| Compound | Symmetry | System | Functional | Result |
|---|---|---|---|---|
| rhombohedral LiBiO<sub>3</sub> | #148 | - | r2SCAN | frequency of the lowest Γ-point optical mode (negative values denote imaginary frequencies) 90.76 cm-1; one-third of the trace of the high-frequency dielectric tensor 4.476; polarization-averaged long-wavelength refractive index 2.116 |
| AlB7P8 | Fmm2 | - | MACE-MPA-0+D3(BJ) (machine-learned potential) | frequency of the lowest Γ-point optical mode (negative values denote imaginary frequencies) -249.7 cm-1 |
| tetragonal WSO<sub>6</sub> | #123 | - | PBE | frequency of the lowest Γ-point optical mode (negative values denote imaginary frequencies) -708.4 cm-1 |
| tetragonal LiSrGaP<sub>2</sub> | #119 | -1% [110] uniaxial strain | PBEsol | frequency of the lowest Γ-point optical mode (negative values denote imaginary frequencies) 78.87 cm-1 |